Pt2Ti4CN2 (space group No. 164) by r2SCAN -> net magnetization 0.00 μ_B/atom
Ga2IrNi (space group No. 123) by r2SCAN -> net magnetization 0.00 μ_B/atom
Pt5KGe2 (space group No. 140) by r2SCAN -> net magnetization 0.00 μ_B/atom
Mg3CH3Br5 (space group No. 157) by r2SCAN+rVV10 -> net magnetization 0.00 μ_B/atom
ZnNiSi (space group No. 129) by r2SCAN -> net magnetization 0.00 μ_B/atom
Ru3Ti (space group No. 221) by r2SCAN -> net magnetization 0.00 μ_B/atom
AgTm6Te2 (space group No. 189) by PBEsol (remark: 4f moments left out) -> net magnetization 0.00 μ_B/atom
Be3Mg2Te5 (space group No. 4) by r2SCAN+rVV10 -> net magnetization 0.00 μ_B/atom
KBaAlMoO6 (space group F-43m) by r2SCAN -> net magnetization 0.00 μ_B/atom
AlCdMgLiTe4 (space group No. 82) by r2SCAN+rVV10 -> net magnetization 0.00 μ_B/atom
TeO2 (space group No. 60) by r2SCAN+rVV10 -> net magnetization 0.00 μ_B/atom
In12Sn5Te12 (space group I-43m) by PBEsol -> net magnetization 0.00 μ_B/atom
SnLa2O (space group No. 63) by r2SCAN -> net magnetization 0.00 μ_B/atom
paraelectric NbLiO3 (space group No. 167) by r2SCAN+rVV10 -> net magnetization 0.00 μ_B/atom
Zr3Te4 (space group P63/m) by r2SCAN+rVV10 -> net magnetization 0.00 μ_B/atom
Sc7Zr11HgB34Bi (space group No. 156) by PBEsol -> net magnetization 0.00 μ_B/atom
full-Heusler SnTiRu2 by r2SCAN -> net magnetization 0.00 μ_B/atom
Pb2Cs2O3 (space group No. 62) by HSE06 -> net magnetization 0.00 μ_B/atom
Cd2GeSiP4 (space group No. 82) by r2SCAN -> net magnetization 0.00 μ_B/atom
AlBeMgF7 (space group No. 198) by HSE06 -> net magnetization 0.00 μ_B/atom
Al2BaON2 (space group No. 29) by r2SCAN+rVV10 -> net magnetization 0.00 μ_B/atom
Na2CaO4 (space group No. 70) by HSE06 -> net magnetization 0.00 μ_B/atom
Rh4SmB4 (space group No. 137) by r2SCAN (remark: 4f moments left out) -> net magnetization 0.00 μ_B/atom
HfTe4 (space group No. 124) by r2SCAN+rVV10 -> net magnetization 0.00 μ_B/atom